[RPBE//rev-vdW-DF2] MoBr₄ adsorbed on Mo(110) with an Al precoverage of 14.3 nm⁻², in-plane cell area 1.12 nm² (remark: the same calculation in rev-vdW-DF2 missed its lab check on clean surfaces; it may split as it lands; an adsorbed state may be short-lived; the clean surface was searched harder than the layer): change in adsorption energy from the clean surface (positive if weaker) = 2.03 eV
[RPBE//rev-vdW-DF2] RuCl₂(CO)₃ on the (0001) surface of ruthenium precovered with 7.9 NH species per nm², in-plane cell area 1.02 nm² (remark: the same calculation in rev-vdW-DF2 missed its lab check on clean surfaces; the layer rearranges into a higher form than its reference, and a lower one may exist; an adsorbed state may be short-lived; it may split as it lands): change in adsorption energy from the clean surface (positive if weaker) = 2.25 eV